DFT results

Compound	Space group	Theory	Result
Ni5ZnGa2	No. 139	r²SCAN	field gradient Vzz (Zn) 1.83 ×10²¹ V/m²; field gradient's asymmetry (Zn) 0.00; quadrupole coupling size (Zn) 5.39 MHz; highest NQR line (Zn) 1.62 MHz; field gradient Vzz (Ga) -1.38 ×10²¹ V/m²; field gradient's asymmetry (Ga) 0.00
TiRh6In5	Cmmm	r²SCAN	mean Bader basin volume (Ti) 9.7 Å³; mean Bader basin volume (Rh) 18.2 Å³; mean Bader basin volume (In) 15.0 Å³